Simulation summary

- orthorhombic Nb3CN2 (space group Amm2), Nb-site vanadium (next to 6 N), 6.67% V doping: r2SCAN+SOC (remark: doubtful: the average over energy may be far from the value at the Fermi level itself, and can even change the other way) DOS within ~0.4 eV of E_F 0.409 states/eV per atom